First-principles data

formula & system & method & Bader atomic charge Q(Zn) of the reacting atom in the transition-state structure [e] & Bader atomic charge Q(C) of the reacting atom in the transition-state structure [e] & Bader atomic charge Q(O) of the reacting atom in the transition-state structure [e] & Bader atomic charge Q(H) of the reacting atom in the transition-state structure [e] \\
\hline
hydroxylated (010) surface of β-Ga2O3 with terminal and bridging OH densities of 5.8 and 5.8 nm⁻², respectively & reaction O-ZnMe* + H2O → O-Zn(OH)* + CH4 (co-reactant's ligand exchange; following O-H* + ZnMe2 → O-ZnMe* + CH4; the grafted Zn is bonded to one O and two OH of the surface), 1.37 nm² cell & r2SCAN+rVV10 & 1.29 & -0.42 & -1.20 & 0.41 \\